HSE gives RbKCa2Sb2 in P4mm a theoretical band gap Eg of 2.12 eV.
r²SCAN predicts that trigonal Sc₂Hf₃N₄ in P3̄m1, No. 164 has a formation enthalpy of -1.90 eV/atom.
SevenNet-l3i5 (machine-learned potential) predicts that hexagonal Ni₃AuSn₂ in P6/mmm, No. 191 has a polycrystalline shear modulus in the Voigt-Reuss-Hill approximation of 36.57 GPa, a Hill Young's modulus EH of 99.58 GPa, a C11 of 172.1 GPa, a C12 of 112.8 GPa, a C13 of 74.55 GPa and a C33 of 209.5 GPa.
CHGNet 0.3.0 (machine-learned potential) gives trigonal Hf₂N₂S in P3̄m1, No. 164 (at 4 GPa) a mean atomic volume of 14.0 A^3/atom.
r2SCAN+SOC gives MgRhCuZn in Pmmm a formation enthalpy of -0.34 eV/atom.
HSE predicts that tetragonal LaScPt₂Zn in I4̄m2, No. 119 (+3% biaxial strain in the (001) plane, other dimensions held) has a theoretical band gap Eg of 0.00 eV.
vdW-DF-C09 predicts that tetragonal Sr₂ZnO₂ClBr in I4mm, No. 107 has a mean atomic volume of 18.5 A^3/atom.
GGA-PBEsol predicts that Rb2KInBr4 in P2/m has a formation enthalpy of -1.56 eV/atom.
HSE predicts that trigonal Li₃Y₂ScS₃Te₃ in P31m, No. 157 has a theoretical band gap Eg of 2.28 eV.
HSE predicts that monoclinic SrPb₅Te₆ in C2/m, No. 12 (+1.5% biaxial strain in the (010) plane) has a theoretical band gap Eg of 1.58 eV.
GGA-PBEsol predicts that orthorhombic Cs₂Mn₄Se₃S in Amm2, No. 38 (remark: not the ground state) has a bulk elastic modulus of 62 GPa.
GAM gives In5AlP4Sb2 in P3m1 (-1.5% uniaxial strain along [1-100]) a min. optical phonon freq. at Γ (imag. as negative) of 26.58 1/cm.
DFT-LDA predicts that ZrRuCl6 in P31m has a formation enthalpy of -1.51 eV/atom.
PET-OMat-S (machine-learned potential) gives Hf4RuAlC2 in P-6m2 a formation enthalpy of -0.65 eV/atom.
PET-OMat-S (machine-learned potential) predicts that tetragonal RuAsO₄ in I4₁md, No. 109 has a mean atomic volume of 10.6 A^3/atom.
PBEsol+U gives monoclinic Cs₂KCo₃Se₆ in C2/m, No. 12 a mean atomic volume of 22.3 A^3/atom.
HSE gives cubic ScPdPtZn in F4̄3m, No. 216 (remark: without LO-TO splitting) a highest Γ-point phonon frequency of 239 1/cm.
r2SCAN+D3(BJ) gives monoclinic Sc₂B₂O₄SeS in Cm, No. 8 a theoretical smallest direct gap of 2.352 eV.
r²SCAN predicts that tetragonal Ti₃VC₂N₂ in P4mm, No. 99 (remark: doubtful) has a phonon resistivity ρph perpendicular to c at T = 300 K of 67.48 μΩ-cm, a c-axis resistivity due to electron-phonon scattering at 300 K of 304.6 μΩ-cm, a dimensionless electron–phonon coupling λel-ph of 2.260 and an electron mean free path λ (300 K) of 1.880 nm.
RPA@r2SCAN predicts that tetragonal TiGeO₄ in P4̄2₁m, No. 113 has a formation enthalpy of -2.49 eV/atom.
r²SCAN predicts that Sc2ZnAl3 in R-3m (-0.75% biaxial strain in the (0001) plane) has a min. optical phonon freq. at Γ (imag. as negative) of 130.9 1/cm.
TPSS predicts that cubic InTe in Fm3̄m, No. 225 has a near-Fermi-level density of states (DOS, window half-width ≈ 0.4 eV) of 0.425 states/eV per atom.
r²SCAN predicts that tetragonal V₄CrNi in P4/mmm, No. 123 has a mean atomic volume of 12.4 A^3/atom.
evGW@r2SCAN gives monoclinic HfSnPtSe₆ in Cm, No. 8 a theoretical smallest direct gap of 1.931 eV.
GGA-PBEsol predicts that trigonal Hg₂SeTe in P3m1, No. 156 (on the lattice of Cd2SeTe) (remark: without LO-TO splitting) has a highest Γ-point phonon frequency of 173 1/cm.
r2SCAN+D3(BJ) predicts that C2H3AgClN in P21/m (remark: without LO-TO splitting) has a highest Γ-point phonon frequency of 3119 1/cm.
r2SCAN+D3(BJ) predicts that LaZnPO in R-3m (-3% uniaxial strain along [11-20]) has a mean atomic volume of 18.0 A^3/atom.
HSE gives cubic YCu₂Sn in Fm3̄m, No. 225 a min. optical phonon freq. at Γ (imag. as negative) of 115.0 1/cm.
r²SCAN predicts that Sc3Pd2Zn in P4/mmm (remark: doubtful: the average over energy may be far from the value at the Fermi level itself, and can even change the other way) has a near-Fermi-level density of states (DOS, window half-width ≈ 0.2 eV) of 0.552 states/eV per atom.
revPBE0 predicts that trigonal HfZr₃SSe₇ in P3m1, No. 156 has a theoretical smallest direct gap of 2.423 eV.
r²SCAN gives TaNb3Pt in Cm a density of 12.51 g/cm³, a mean distance to the closest neighbouring atom of 2.803 angstrom, a lattice parameter along the a axis of 10.11 angstrom, a length of lattice vector b of 3.397 angstrom, a c lattice constant of 7.125 angstrom and a β (conventional cell) of 134.7 degrees.
MN15-L predicts that cubic MgNbOsGa in F4̄3m, No. 216 has a me* of 0.31 m0.